Calculated properties

Q: What does HSE06 ΔSCF on r²SCAN geometries give for an O atom (neighbours Ga at 1.85 Å (which has 4 O), Ga at 1.89 Å (3 O), In at 2.21 Å (5 O), In at 2.58 Å (5 O); 3.02 Å from the defect) at interstitial H (charge -1; as H on metal; nearest metals Ga at 1.5 Å, Ga at 3.2 Å and In at 4.0 Å) in a-InGaZnO4 at a low density of 4.75 g/cm³ (remark: not checked against measurements; a learned potential made the glass; usually not the lowest form at this charge; without the cell's charged background, about 0.2 eV higher per unit of positive charge)?
A: The O 1s binding energy relative to the average for oxygen in the defect-free film is 0.18 eV.